1. Li$_4$TiO$_4$ in Cmcm, No. 63: GLLB-SC calculated band gap E$_g$ 7.37 eV
2. Li$_2$HfMoO$_6$ in C2, No. 5, -0.8% (010) biaxial strain: PBE0@PBE calculated band gap E$_g$ 5.18 eV
3. Cs$_3$TaO$_8$ in I$\bar{4}$2m, No. 121, (110) in-plane biaxial strain of +3%, no out-of-plane cell relaxation: HSE06@PBE calculated band gap E$_g$ 5.26 eV
4. rutile TiO$_2$, ε_[001] = -2.4%, uniaxial: r2SCAN meta-GGA calculated band gap E$_g$ 2.27 eV [experimental value: unstrained TiO2 (rutile, P42/mnm): band gap = 3.0 eV (direct)]